Computed values

Task: estimate the DD-PBE0 on HSE06 geometries result for Ti substituting for Al next to Be substituting for Al in wurtzite AlN [#186] (charge -1, spin 1/2, about Cs symmetry, nucleus: N with 3 Al at 1.87 Å and 1 Ti at 2.14 Å, 2.14 Å from the atom with the most spin).
Answer: isotropic hyperfine parameter A_iso of ¹⁴N -3.06 MHz, axial part b of the ¹⁴N hyperfine interaction (A∥ = a_iso + 2b) 1.07 MHz, quadrupolar coupling constant CQ for nitrogen-14 0.27 MHz and N↑ − N↓ in the atom's Voronoi cell 0.027 electrons

Q: What does HSE06 give for S-decorated O vacancy near the interface of amorphous SiO2 on amorphous InGaZnO4 (a-SiO2 side of interface 1, d = 1.6 Å) (remark: one site in one model)?
A: The net spin polarization N↑ − N↓ in charge state 0 is 0.00 μB, the distance from the S atom to its nearest bonded neighbor, Si, in the 0 charge state is 2.124 Å and the intrinsic atomic orbital (IAO) partial charge of S in charge state 0 is -0.48 e.

Task: estimate the optB88-vdW on rev-vdW-DF2 geometries result for an ordered monolayer of the phosphonic acid C11H26NO3P (R-PO(OH)2 → RPO3H* + H*, R = 11-aminoundecyl, H* on a surface anion) on unmodified WO3(001) in the monoclinic phase (coverage 1.84 molecules nm⁻², 1 per surface cell) (remark: this kind of calculation missed its lab check; such changes were mostly too negative; protons moved, so the layer isn't quite the equation's product).
Answer: Φ_coated − Φ_uncoated (step in E_vac at zero band bending) -1.12 eV

Task: estimate the r2SCAN+rVV10 result for sliding parallel WSi2N4 bilayer, from AbBcBbA BcCaCcB to AbBcBbA CaAbAaC stacking (biaxial strain of +2%, stacking sequence read from the bottom up, capital letters denote anions) (remark: not checked against measurements).
Answer: cell parameter a (kept at the isolated-layer value, including the applied strain) 2.953 Å, change in the electrostatic potential jump, upper minus lower vacuum -330.5 mV, switchable 2D sheet polarization (half the size of the change in dipole per area normal to the plane) 1.463 pC/m, Eb 27.23 meV/Å², activation energy for interlayer sliding 14.85 meV per unit cell and energy barrier per unit area for interlayer sliding 1.966 meV/Å²

Task: estimate the TASK result for La_Si near the Si4O5N2/Si(001) interface (d = 1.5 Å from interface 2 into a-Si4O5N2, first shell 1 N / 3 O) (remark: one site in one model; the same calculation in HSE06 missed its lab check).
Answer: effective correlation energy U_eff at charge state 0 0.78 eV

Q: What does r2SCAN on HSE06 geometries give for Ag substituting for Si in alpha-quartz SiO2 [#154] (charge +1, spin 1, about C1 symmetry, nucleus: O with 1 Si at 1.70 Å and 1 Ag at 2.23 Å, with the most spin) (remark: a lower, rearranged state exists; may be spin-contaminated; in a test radical the isotropic part was over 25% off the all-electron value)?
A: The a_iso(¹⁷O) is -53.6 MHz and the ¹⁷O dipolar hyperfine coupling T (A∥ = a_iso + 2T) is -61.6 MHz.

Q: What does rev-vdW-DF2 give for the band of the Si-Br stretch of Br bonded to Si (mixed with the motion of the slab's own bonds; one mode per cell) at the reacting site before the step Br* + H* → HBr(g) (at the two atoms of one dimer (Si-Br and Si-H)) on otherwise uncovered (001) face of silicon in its 2×1 reconstruction (supercell cross-section 2.4 nm²) (remark: not checked against measurements)?
A: The IIR per cell (E ⊥ surface) is 14 km/mol.

Task: estimate the PBE0-D3(BJ)/SMD//B3LYP-D4 result for the cleavage by HF2⁻ with NH4⁺ of the Si–N bond of Si(OSiH3)3–NHSiH3, a silicon oxynitride cluster, in aqueous medium (associative mechanism, 3 additional explicit waters, preformed etchant complex at 1 mol/L) (remark: this method missed its lab check).
Answer: ΔG(separated reactants → reactant complex) at 25 °C 28.8 kJ mol⁻¹, free energy of TS1 (Si–F formation with H transfer) relative to the isolated reactants at 25 °C 58.4 kJ mol⁻¹, free-energy difference at 25 °C (first intermediate, an adduct, minus separated reactants) 35.0 kJ mol⁻¹, G(TS2) − G(separated reactants) for H transfer at 25 °C 49.2 kJ mol⁻¹, free energy of intermediate 2 (an adduct) with respect to the isolated reactants at 25 °C 13.6 kJ mol⁻¹ and Gibbs free energy change from the isolated reactants to transition state 3 (silicon–nitrogen bond scission) at 25 °C 29.1 kJ mol⁻¹

Q: What does DD-RSH-CAM give for Au on Ti's site in tetragonal BaTiO3 [P4mm] (remark: the perfect host is probably unstable at 0 K)?
A: The nearest-neighbour Au–O distance, charge state +1 is 1.94 Å, the Au displacement from the ideal lattice site, charge state +1 is 0.21 Å, the nearest-neighbour Au–O distance, charge state -1 is 2.01 Å, the Au displacement from the ideal lattice site, charge state -1 is 0.12 Å, the nearest-neighbour Au–O distance, charge state -2 is 2.15 Å and the Au displacement from the ideal lattice site, charge state -2 is 0.11 Å.

Task: estimate the optB88-vdW//rev-vdW-DF2 result for an adlayer of CuCp on Al/Cu-terminated η2-CuAl(001) (axes b < c < a) (cell cross-section 1.48 nm^2) (remark: not checked against measurements).
Answer: average formation energy per adsorbate at a coverage of 4.7 nm⁻², relative to bulk Cu and gas-phase CH4 and H2 5.66 eV

Q: What does r²SCAN give for N replacing O near the interface of an amorphous HfO2 layer on amorphous In3GaZn2O8 (0.5 Å into the amorphous HfO2 from interface 1, at a site bonded to 2 Hf + 1 In + 1 Zn, Fermi level at the VBM of amorphous In3GaZn2O8, against N2 molecules and O2 molecules) (remark: one site in one model; includes a wider rearrangement of the stack; not converged with the cell's size; not checked against measurements)?
A: The ΔEf, charge state +5 is 2.79 eV, the ΔEf, charge state +4 is 3.10 eV and the ΔEf, charge state +3 is 4.07 eV.

Task: estimate the r2SCAN+rVV10//rev-vdW-DF2 result for the Langmuir–Hinshelwood step RhF6* + Si* → RhF5* + SiF* on the (111) surface of Rh precovered with 9.9 Si per nm² (cell cross-section 1.01 nm^2) (remark: the same calculation in rev-vdW-DF2 missed its lab check on clean surfaces' barriers; the surface itself rearranges; only an estimate, as no saddle converged; the slab's lower magnetic state isn't used).
Answer: transition-state destabilization relative to the clean surface, both energies referenced to the gas (positive = less stable) -2.18 eV

Q: What does HSE06 on r2SCAN+rVV10 geometries give for a 180° domain wall on the (100) plane of Pca2_1 Hf0.5Zr0.5O2 (with the tetragonal pattern kept and the polar layers shifted by half a cell, cations ordered in planes that alternate along c, at -3% biaxial strain across the polar axis) (remark: not checked against measurements)?
A: The barrier for the whole wall to move one step, with oxygen staying in its cation tetrahedron is 4.0 mJ/m².

Task: estimate the HISS result for Si on Ga's site with added H near the interface of amorphous SiO2 on β-Ga2O3(-201) (at a depth of 2.5 Å inside the β-Ga2O3, measured from interface 1) (remark: one site in one model; its depth differs with its charge; not checked against measurements).
Answer: passivation reaction energy (negative if exothermic) exchanging atoms with H2 molecules (Fermi level at mid-gap of β-Ga2O3) -1.39 eV

Q: What does RPBE at r2SCAN's lattice give for an O-site vacancy next to N substituting for O in cuprite (Cu2O) (q = 0, point group Cs, approximately C_2v)?
A: The average N–Cu bond length over 4 bonds to the defect N is 1.804 Å.

Q: What does r2SCAN with a full core hole give for an O atom (neighbours Zn at 1.90 Å (which has 4 O), In at 2.09 Å (6 O), In at 2.22 Å (6 O)) in In-Zn-O in the amorphous phase (In:Zn at. ratio 5:1) (quenched sample no. 6, free of defects, convolved with a 1 eV broadening function, energies calibrated on the observed peak of ZnO) (remark: not checked against measurements; a learned potential made the glass)?
A: The σ_peak (O K-edge absorption, 1st of 3 peaks) is 0.72 Mb, the σ_abs at O K-edge peak 2 of 3 is 0.81 Mb and the oxygen K-edge X-ray absorption cross section at peak 3 of 3 is 0.80 Mb.